bare Ge(100), with buckled dimers (p(2×2)), reaction BCl3 → BCl2* + Cl* (dissociative adsorption), 1.28 nm² cell
functional: r²SCAN+rVV10
length of the new B-Ge bond in the product: 2.05 Å
length of the new Cl-Ge bond in the product: 2.21 Å